First-principles data

With HSE06 hybrid DFT, we obtain for carbon in an interstitial position (C_i) in monoclinic hafnium oxide (charge -1, spin 1/2, about C1 symmetry, nucleus: Hf with 7 O at 2.05 to 2.24 Å, 4.79 Å from the atom with the most spin) (remark: this charge is never the stable one; the isotropic part lacks core polarization) a ¹⁷⁷Hf A-tensor eigenvalue of smallest magnitude of 9.16 MHz, a principal component of A(¹⁷⁷Hf) with the second-largest magnitude of 9.41 MHz and a largest-magnitude principal value of the ¹⁷⁷Hf hyperfine tensor of 11.9 MHz.